Computed values

## (allyl)(cyclopentadienyl)palladium adsorbed on α-cristobalite SiO2(101) with 4.9 single silanols per nm², coverage 0.61 per nm², intact
RPBE-D3//r²SCAN+rVV10 results
remark: the same calculation in r2SCAN+rVV10 missed its lab check
adsorption energy (negative if bound): -0.73 eV

## MoO2Cl2 adsorbed on Si(100)-(2×1), with one H on each dimer atom, coverage 0.85 per nm², intact
rev-vdW-DF2//r²SCAN+rVV10 results
remark: not checked against measurements; at best metastable, as a reacted form is lower in r2SCAN+rVV10
adsorption energy (negative if bound): -0.39 eV

## WCl5 adsorbed on bare monoclinic HfO2(-111), coverage 0.76 per nm², intact
rev-vdW-DF2//r²SCAN+rVV10 results
remark: not checked against measurements
adsorption energy (negative if bound): -3.16 eV

## hexafluorobutadiene adsorbed on bare α-Al2O3(0001), coverage 0.73 per nm², intact
RPBE-D3//r²SCAN+rVV10 results
remark: not checked against measurements
adsorption energy (negative if bound): -0.77 eV

## SiH(NMe2)3 adsorbed on bare Ru(0001), coverage 0.99 per nm², intact
rev-vdW-DF2 results
remark: the same calculation in r2SCAN+rVV10 missed its lab check; at best metastable, as a reacted form is lower in r2SCAN+rVV10
adsorption energy (negative if bound): -1.70 eV